Simulation summary

When As$_4$Ba$_3$Sn$_2$ (#14) is calculated with r2SCAN+rVV10, the dE_g/dP is -22.6 meV/GPa, the calculated slope of E$_g$ versus the natural logarithm of volume is 0.90 eV, the calculated direct-gap volume deformation potential a$_V$ is 0.96 eV and the bulk modulus (K) is 39.8 GPa.
We ran HSE06 on Br$_3$Cl$_4$HRb$_8$ (#166) and found that its calculated band-gap energy is 4.2 eV.